AuPdSn (110) surface in I4mm, No. 107, slab thickness = 12.5 Å by OFR2 => electronic density of states near the Fermi level (within about 0.2 eV) 0.312 states/eV per atom
As4In5P (100) surface in I4/mmm, No. 139, slab thickness = 6.0 Å by hybrid DFT (HSE06) => electronic density of states near the Fermi level (within about 0.2 eV) 0.531 states/eV per atom
InNiY2 in P4/mmm, No. 123 by DFT-PBEsol => electronic density of states near the Fermi level (within about 0.2 eV) 0.642 states/eV per atom, Hill-averaged shear modulus GH 32.19 GPa, Young's modulus (Voigt–Reuss–Hill average) 84.14 GPa, stiffness matrix element C11 118.1 GPa, stiffness matrix element C12 44.87 GPa, stiffness matrix element C13 57.55 GPa
Al2CoRh in Fm-3m, No. 225 by hybrid DFT (HSE06) => electronic density of states near the Fermi level (within about 0.2 eV) 0.199 states/eV per atom, average band velocity magnitude at EF 5.622 10⁵ m/s
InSe2V (11-20) surface in P-6m2, No. 187, slab thickness = 9.8 Å by HISS => electronic density of states near the Fermi level (within about 0.2 eV) 0.201 states/eV per atom
Ga3V5 in I-4m2, No. 119 by hybrid DFT (HSE06) => electronic density of states near the Fermi level (within about 0.2 eV) 0.409 states/eV per atom
CuAl8 in I4/mmm, (110) surface, 11.9 Å film by rev-vdW-DF2 => electronic density of states near the Fermi level (within about 0.2 eV) 0.369 states/eV per atom
Ti3FeRh2 in P4/mmm, (110) surface, 4.1 Å film by r2SCAN+rVV10 (remark: doubtful) => electronic density of states near the Fermi level (within about 0.2 eV) 0.744 states/eV per atom
IrTa in P4/mmm, No. 123 by optB86b-vdW => electronic density of states near the Fermi level (within about 0.2 eV) 0.734 states/eV per atom, average band velocity magnitude at EF 6.385 10⁵ m/s
GeRhTa (010) surface in Pnma, No. 62, slab thickness = 7.7 Å by DFT-PBEsol => electronic density of states near the Fermi level (within about 0.2 eV) 0.831 states/eV per atom
NSc2 (11-20) surface in P63mc, No. 186, slab thickness = 6.4 Å by DFT-PBEsol => electronic density of states near the Fermi level (within about 0.2 eV) 0.976 states/eV per atom
AlPtRuZn in F-43m, No. 216 by r2SCAN+SOC => electronic density of states near the Fermi level (within about 0.2 eV) 0.277 states/eV per atom, average band velocity magnitude at EF 8.090 10⁵ m/s